Simulation summary

Q: What does r2SCAN meta-GGA give for a freestanding (111) thin film (t = 0.67 nm) of Ir [Fm3̄m] (3-atomic-layer film with current flowing along [101̄] at 300 K) (remark: not checked against measurements)?
A: The width-normalised Sharvin conductance G_Sh/W is 18.1 G₀/nm, the specific ballistic conductance G_b/A is 2.10 ×10¹⁵ S/m², the ballistic conductance per unit area normalised by its bulk value is 1.05 and the ratio of electrical conductivity to that of the bulk for a common constant relaxation time is 0.817.